Computed values

Crystal	Space group	Case	Method	Remark	E_form [eV]
ScPdZn4	F-43m	neutral Zn vacancy, 24-atom cell, from the pure elements	SG4	doubtful: it includes the strain energy of another functional's geometry	0.23
MoTa₃AsP₃	No. 38	neutral arsenic self-interstitial (Asᵢ), 24-atom simulation cell, with respect to the elemental phases	DFT (r2SCAN)	-	6.94
GaTlO₂	No. 46	neutral thallium vacancy defect (Vac(Tl)), 32-atom simulation cell, with respect to the elemental phases	PET-OMat-S+D3(BJ) (machine-learned potential)	-	1.38
La2Cu3Ge	Fmmm	neutral Ge vacancy, 36-atom cell, from the pure elements	PET-OMat-S (machine-learned potential)	-	1.96